Calculated properties

Calculations on Au substituting for Hf in HfWSi [Pnma] (1 in 8) with r2SCAN yield a substitution energy of 3.2 eV.
With r2SCAN0, we obtain for a neutral I vacancy defect (next to 2 Ca and 1 Cd) in Ca2CdI6 [C2/m, no. 12] (27-atom simulation cell) a calculated electronic gap between occupied and empty levels of 1.839 eV, a total spin magnetic moment of the cell of 1 μB and a largest on-site spin moment of 0.374 μB.
Calculations on a neutral Zn vacancy defect in CdZnGeO4 [Cmcm, no. 63] (28-atom simulation cell) with r2SCAN yield a calculated largest Eg near the Fermi energy of 1.893 eV and a calculated electronic gap between occupied and empty levels of 0.000 eV.
With PBEsol, we obtain for Ru-site Ir in B20 RuSi (12.5% Ir-doped) a total spin magnetic moment of the cell of 0.990 μB and a largest on-site spin moment of 0.128 μB.
With optPBE-vdW, we obtain for the Al3PAs2 (100) surface [C2, no. 5] (d_slab = 11.9 Å) a VBM depth below vacuum of 5.6 eV.
With HSE06, we obtain for a neutral Al-on-In antisite defect in InGaAl4P6 [P3m1, no. 156] (48-atom simulation cell) a calculated largest Eg near the Fermi energy of 2.018 eV and a calculated electronic gap between occupied and empty levels of 2.018 eV.
Calculations on Hg substituting for Ga (5-fold site) in Y3Au7Ga4 [P-1] (1 in 8) with r2SCAN yield a lattice parameter along the a axis of 4.338 Å, a cell length b of 8.488 Å, a lattice parameter c of 8.541 Å, a doped-site bond distance d_avg, averaged over the 5 nearest neighbours of 2.794 Å and a relative change in mean atomic volume of 1.532 %.
With r2SCAN, we obtain for the (10-10) surface of ReB2-type WB2 [P63/mmc] (5.0 Å film) a density of states within about 0.2 eV of the Fermi energy of 0.479 states/eV per atom.
With HISS, we obtain for N-site As (site 1 of 5) in Ga8N5P3 [P3m1, no. 156] (substituted fraction x = 1/15) a calculated largest Eg near the Fermi energy of 0.222 eV and a calculated electronic gap between occupied and empty levels of 0.222 eV.
With HSE06+D3, we obtain for As2SeSBr2 [Pm, no. 6] a ρ of 4.362 g/cm^3, an average nearest-neighbor distance of 2.498 Å, an average distance from S to its 3 nearest neighbors of 2.436 Å and an average distance from Se to its 3 nearest neighbors of 2.548 Å.
Calculations on Sn4SbAs2 [I-42m, no. 121] with r2SCAN yield a density of states within about 0.4 eV of the Fermi energy of 0.321 states/eV per atom.
Calculations on Mo substituting for Ta in NaBi2TaO6 [R3] (1 in 4) with HSE06 (remark: doubtful) yield a calculated largest Eg near the Fermi energy of 2.463 eV.